Calculated properties

Task: estimate the PET-OMAD-S (machine-learned potential) result for trititanium aluminide (P63/mmc) (at 1.5 GPa) (remark: without LO-TO splitting).
Answer: top optical phonon 323 cm-1

Q: What does r2SCAN meta-GGA give for B2 CoAl (Pm-3m)?
A: The density of states within about 0.2 eV of the Fermi level is 0.344 states/eV per atom, the Drude plasma energy (mean over directions) is 3.814 eV and the resistivity times mean free path, ρλ (mean over directions) is 19.51 10⁻¹⁶ Ω m².

Task: estimate the DFT (PBEsol) result for Ti2CGe MAX phase (+2% biaxial strain in the (0001) plane).
Answer: strain normal to the (0001) plane -1.258 %

Q: What does DFT (PBEsol) give for Rb2PtSi2 (P-3m1)?
A: The elastic constant C44 is 0.52 GPa and the Poisson's ratio (Hill average) is 0.332.

Q: What does DFT (PBEsol) give for ordered ZnS0.5Te0.5 (P-4m2)?
A: The volume is 23.3 Å³/atom.

Q: What does DFT-LDA give for Al2S3 (R-3c)?
A: The hole mass (harmonic mean over directions) is 0.681 m_e.

Task: estimate the DFT (PBEsol) result for molybdenum dihydride (Fm-3m).
Answer: electrons' mean free path at 300 K 3.129 nm

Q: What does DFT (PBEsol) give for full-Heusler LuNi2Sn?
A: The energy of formation is -0.54 eV/atom.